Simulation summary

According to PBEsol, Co7P4 [P-6m2, No. 187] has a lattice parameter a of 6.500 Å and a c-axis lattice parameter of 3.173 Å.
According to r2SCAN, a B atom occupying a C lattice site (B_C) in Ti4SiC2S [P-6m2, No. 187] (site fraction 1/8) has a lattice parameter a of 3.139 Å, a c-axis lattice parameter of 11.99 Å, a ⟨d⟩ from the doped site to its 6 NNs of 2.178 Å and a per-atom volume change ΔV/V0 of 0.816 %.
According to r2SCAN, RbWBr6 [R-3m] has a lattice parameter a of 10.15 Å, a c-axis lattice parameter of 9.002 Å, a density ρ of 4.642 g cm⁻³, a mean nearest-neighbour (NN) spacing of 2.638 Å and a mean interatomic distance between tungsten and its 6 nearest neighbouring atoms of 2.490 Å.
According to r2SCAN, In3Ga4AsSb6 [P1, No. 1] has a lattice parameter a of 4.418 Å, a lattice constant b of 7.641 Å and a c-axis lattice parameter of 13.28 Å.
According to PBEsol, Ge substituting for N in KNCO [R3m] (1 in 16) has a lattice parameter a of 4.185 Å, a c-axis lattice parameter of 15.89 Å, a mean distance between the dopant and the closest atom of 1.796 Å and a per-atom volume change ΔV/V0 of 2.692 %.
At the HSE06 level, ScCuOS [R-3m, No. 166] shows a lattice parameter a of 3.637 Å, a c-axis lattice parameter of 28.67 Å, a density ρ of 4.748 g cm⁻³, a mean nearest-neighbour (NN) spacing of 2.199 Å and a shortest interatomic distance d_min of 2.077 Å.
At the r2SCAN level, Zn substituting for Al (site 1 of 3) in AgAl [P3m1] (3.7% Zn) shows a lattice parameter a of 2.930 Å, a c-axis lattice parameter of 13.31 Å, a ⟨d⟩ from the doped site to its 12 NNs of 2.847 Å and a per-atom volume change ΔV/V0 of -0.147 %.
At the r2SCAN level, Rb2LiVF6 [Fm-3m, No. 225] shows a lattice parameter a of 8.177 Å. When it is measured, a = 8.248 Å (cubic elpasolite, high-pressure form).
At the r2SCAN level, CaNbPd6 [P4/mmm, No. 123] shows a lattice parameter a of 4.002 Å and a c-axis lattice parameter of 8.052 Å.
According to r2SCAN, Al2B2P3Sb [R3m] has a lattice parameter a of 3.669 Å and a c-axis lattice parameter of 36.57 Å.
According to r2SCAN, Li substituting for Au in La6AuGa [C2/m] (1 in 4) (remark: doubtful: the cells may differ in a second way, such as a distortion that only some of them made, so their differences needn't come from the stated change) has a lattice parameter a of 7.609 Å, a lattice constant b of 7.654 Å, a c-axis lattice parameter of 9.535 Å and a per-atom volume change ΔV/V0 of 2.806 %.
According to PBEsol, a P atom occupying an O lattice site (P_O) (next to 2 Ni) in La2NiO4 [Cmce, No. 64] (x_P = 12.5%) has a lattice parameter a of 6.169 Å, a lattice constant b of 13.27 Å, a c-axis lattice parameter of 5.076 Å, a ⟨d⟩ from the doped site to its 2 NNs of 2.066 Å and a per-atom volume change ΔV/V0 of 14.58 %.